* 4H-SiC(0001), with one OH on each top Si atom, ordered monolayer of the aminosilane C8H21NSi (O-H* + R-SiMe2(NMe2) → O-SiMe2R* + HNMe2, R = butyl): BEEF-vdW on rev-vdW-DF2 geometries (remark: this kind of calculation missed its lab check; on the hexagonally stacked one of this polytype's two terraces; at one density or more, the reference surface relaxed to a lower form) optimal packing density among 2.04, 2.44 and 3.05 (lowest energy per molecule) 2.04 molecules/nm²
* bare CoSi2(111), ending in a Si-Co-Si trilayer, ordered monolayer of the phosphonic acid C4H11O3P (R-PO(OH)2 → RPO3H* + ½ H2, R = butyl): BEEF-vdW on rev-vdW-DF2 geometries (remark: this kind of calculation missed its lab check; at one density or more, a packing that reacted further is lower, so the layer may not last; at one density or more, a proton has passed between the heads, so the equation gives their average form; at one density or more, includes a rearrangement of the surface) packing density with the lower energy per molecule (3.28 vs. 4.1) 4.10 molecules/nm²